First-principles data

Formula; Symmetry; Theory; DOS within ~0.4 eV of E_F [states/eV per atom]; Spin polarisation near the Fermi level [%]; Maximum spin magnetic moment on a single atom [Bohr magnetons]
La2RhCo3As4; P-4m2; DFT-LDA; 0.659; 2.65; 0.502